Q: What does r2SCAN+SOC give for SbTiZn (P4/nmm, No. 129)?
A: The theoretical energy band gap is 0.00 eV.

Task: estimate the r2SCAN+rVV10 result for Co3NPt (Pm-3m, No. 221) (+2% biaxial strain in the (001) plane).
Answer: theoretical energy band gap 0.00 eV

Task: estimate the PBEsol result for Fr2AgGaF6 (Fm-3m) (-0.75% biaxial strain in the (111) plane).
Answer: theoretical energy band gap 2.48 eV

Q: What does revM06 give for In2S2Se (Immm, No. 71) (on the lattice of Sc2S2Se)?
A: The theoretical energy band gap is 2.76 eV.